{"formula": "amorphous InGaZnO4 quenched at 270 K/ps", "case": "O atom (bonded to 2 In and 1 Zn; 2.88 Å from the defect) at an O vacancy (charge 0; the missing O was bonded to 2 In and 1 Ga; nearest metals In at 1.7 Å, In at 1.8 Å, Ga at 2.4 Å, Ga at 3.5 Å and In at 3.7 Å)", "xc": "HSE06 on r2SCAN geometries", "remark": "such values missed their lab check; a learned potential made the glass; includes a lasting rearrangement of the glass", "¹⁷O quadrupolar coupling constant C_Q [MHz]": -5.92}